Formula	Space group	Functional	Remark	Result
Na2BaSiTe4	I-42m	PBEsol	doubtful	mean electronic dielectric constant ε∞ 6.390; polarization-averaged long-wavelength refractive index 2.528
NaLaTe₂	No. 166	DSH	-	calculated energy band gap 2.36 eV